Simulation summary

## (11-20)-oriented Co2La surface (P6/mmm), 3.9 Å film
HISS results
calculated band gap: 0.0 eV

## V12IrRh3 (Fm-3)
DFT-r2SCAN results
density: 8.591 g cm⁻³
average nearest-neighbor distance: 2.447 Å
a-axis lattice constant: 9.509 Å
average distance between Ir and its 12 nearest neighbours: 2.656 Å
average distance between Rh and its 12 nearest neighbours: 2.659 Å

## CuAuSrGe2 (I-4m2), substitutional Sn impurity at the Ge site, 1 in 10
r2SCAN-L results
density of states within about 0.4 eV of the Fermi energy: 0.333 states/eV per atom

## LaMg8Ca3 (R3m), neutral antisite Mg on the La sublattice, 48-atom cell
optB88-vdW results
density of states within about 0.4 eV of the Fermi energy: 0.689 states/eV per atom

## AgAlSnTe4 (I-4), neutral Te vacancy, 35-atom cell
WC results
calculated largest energy gap near the Fermi level: 0.357 eV
calculated HOMO-LUMO energy gap ΔE_HL: 0.357 eV

## (010)-oriented ordered HfZr0.5Ti0.5N surface (Amm2), 15.0 Å film
DFT-HSE06 results
work function Φ: 3.6 eV

## Sn3Si4Ge7 (R3), neutral vacant Ge site (site 2 of 3), 28-atom cell
DFT-r2SCAN results
remark: doubtful: a label or description may not fit the structure that was computed
average outward relaxation of the first-neighbor shell around the defect: -0.670 Å
maximum change in position of a host atom: 2.524 Å

## (0001)-oriented Pd3Ta surface (P63/mmc), 11.5 Å film
DFT-PBEsol results
density of states within about 0.2 eV of the Fermi energy: 0.560 states/eV per atom

## Y4Cd2MgZnAs4O4 (I-42m)
MS-PBEl results
calculated band gap: 1.3 eV

## NbNi2 (I4/mmm), (001) surface, 3.9 Å film
HSEsol results
calculated band gap: 0.0 eV

## V2TiHf2Se10 (P-3m1), neutral antisite vanadium on the Hf sublattice, 45-atom cell, from the pure elements
rVV10 results
formation energy E_f: 2.0 eV

## (110)-oriented MnTaTi2 surface (P4/mmm), 8.4 Å film
rev-vdW-DF2 results
calculated band gap: 0.0 eV

## (001)-oriented Ir2Nb surface (I41/amd), 6.0 Å film
v2-sregTM results
work function Φ: 5.0 eV

## CsK2Cu3Sb2 (R-3m), neutral K-on-Cs antisite, 32-atom cell, from the pure elements
DFT-r2SCAN results
formation energy E_f: 0.2 eV

## (110)-oriented AlCoIrV surface (F-43m), 8.3 Å film
DFT-r2SCAN results
remark: doubtful
magnetic moment: 0.1 μB per atom

## TaO2 (I41/a)
SevenNet-0 (machine-learned potential) results
cell volume per atom: 12 Å^3/atom